Calculated properties

compound	symmetry	case	functional	remark	computed minimum direct band gap [eV]	experiment
Ga₂Al₂N₃P	Cmm2	(001) plane strained biaxially by +1.5%, remaining dimensions unchanged	TPSSh	-	0.738	-
In₂Al₂As₃P	R3m	-	r2SCANh	-	1.680	-
aluminum arsenide AlAs	-	-	DFT-LDA	-	1.788	smallest direct gap 3.02 eV (zincblende, 300 K)
ordered Sc₀.₅Al₀.₅N	P4̄m2	-	GW (G0W0@HSE06)	-	4.733	-
ZrGeO4	Cmmm	-0.75% uniaxial strain along [100]	HSE	-	3.113	-
Na2ThPbSeS3	Pm	-	r2SCANh+SOC	-	2.712	-
rubidium scandium oxide RbScO₂	I4̄2d	fixed RbAlO₂ cell	HSE	-	5.966	-
cesium silver yttrium chloride Cs₂AgYCl₆	Fm3̄m	fixed Cs₂AgSbCl₆ cell	B3PW91	-	6.084	-
GeTiO₄	Cc	+2% (100) biaxial strain	r2SCAN+D3(BJ)-ATM+SOC	doubtful: the cells may differ in a second way, such as a distortion that only some of them made, so their differences needn't come from the stated change	4.784	-
t-LaVO₄	-	under an applied pressure of 1.5 GPa	DFT-LDA	-	3.071	-
cesium lithium mercury selenide CsLiHgSe₂	I4̄m2	-	MS1	-	1.238	-
CsH2I	Pmmn	+2.4% biaxial strain in the (001) plane	evGW@r2SCAN	-	7.951	-